1. amorphous SiO$_{2}$ with a surface OH density of 4.1 nm⁻², Si atom (in C7H20NSi, which has no bond to the surface; bonded to 3 C and N) of reacted SiMe3(NEt2) (turned into C7H20NSi (with H from the slab, with no bond to the surface)), surface coverage 0.69 nm⁻²: PBEsol ΔSCF on r²SCAN+rVV10 geometries (remark: its lab check passed, but had no case like this; one small patch, and a learned potential made the glass; the surface is metastable, as it has a lower form; other products may be lower) Si 2p3/2 binding energy (referenced to the vacuum level of the adsorbate-free surface, calibrated to one measured line) 106.75 eV, Si 2p3/2 BE shift from the substrate signal -1.84 eV
2. bare (100)-oriented silicon surface with asymmetric dimers in a primitive (2×2) pattern, surface Si atom (bonded to 3 Si, and to C and Al of the adsorbate; 0.4 Å below the adsorbate-free surface's top heavy atom) beside intact adsorbed AlHMe2, surface coverage 0.85 nm⁻²: r²SCAN ΔSCF on r²SCAN+rVV10 geometries (remark: its lab check passed, but had no case like this; at best metastable, as a reacted form is lower) Si 2p3/2 binding energy (referenced to the vacuum level of the adsorbate-free surface, calibrated to one measured line) 105.05 eV, Si 2p3/2 BE shift from the substrate signal 0.81 eV, initial-state contribution to the Si 2p3/2 core-level shift relative to the substrate peak 0.74 eV, Si 2p3/2 XPS shift due to final-state effects, measured from the substrate's own peak 0.07 eV